DFT results

Crystal & Space group & Case & Theory & Remark & Net magnetic moment [μB/atom] \\
\hline
TaFeBa2O6 & P4/mmm & - & HSE & not the ground state & 0.50 \\
PdMnSeS3 & Cm & +1.6% uniaxial strain along [010] & PBEsol+SOC & - & 0.46 \\
GdAgOS & P4/nmm & - & DD-r²SCANH & - & 1.75 \\
Al2Co4MoTa & P4/mmm & -0.75% biaxial strain in the (001) plane & MGGAC & - & 0.62 \\
PbFCl-type GdOCl & - & - & r²SCAN & - & 2.33 \\
CeK3Sb2S8 & P2_1/c & - & GGA-PBEsol & - & 0.07 \\
GaInMo2O8 & Imm2 & +1.5% shear strain between [001] and [010] & r²SCAN & - & 0.17 \\
VPd5 & Cmmm & - & PBEsol+SOC & - & 0.13 \\
Cr2HgO4 & I4_1/amd & -3% biaxial strain in the (100) plane & r²SCAN & - & 0.00 \\
ZnMn3La2Ge4 & P-4m2 & - & r²SCAN & - & 1.04 \\
Sr2RuAlO6 & Fm-3m & +1% biaxial strain in the (001) plane & BEEF-vdW & not the ground state & 0.30 \\
C10H12Cl2CuN4O2 & P-1 & - & r²SCAN & - & 0.03 \\
GaPt2Fe & I4/mmm & - & DFT-LDA & - & 0.79 \\
VTaMo2Se8 & Pmm2 & - & rVV10 & - & 0.05 \\
Mo2VS4Te2 & P3m1 & - & DFT-LDA & - & 0.06 \\
Co3PdNi4 & C2/m & at 10 GPa & BEEF-vdW & - & 0.98 \\
MnPtHf & I4mm & - & TM & - & 0.00 \\
D019 InNi3 & - & +4.5% biaxial strain in the (0001) plane, other dimensions held & r²SCAN & - & 0.22 \\
Ga3Cr7 & C2/m & - & GGA-PBEsol & doubtful & 0.24 \\
TiMnSb2 & P-3m1 & spins 120° spiral & r²SCAN & - & 0.00 \\
Pd3Fe2Co & Cm & - & WC & - & 1.40 \\
Mo2VSn2Te10 & P-3m1 & - & r²SCAN+SOC & - & 0.37 \\
CoCeSi & P4/nmm & -0.75% uniaxial strain along [001] & GGA-PBEsol & - & 0.40 \\
Zn2Co3 & P4/mmm & - & r²SCAN & doubtful & 0.94 \\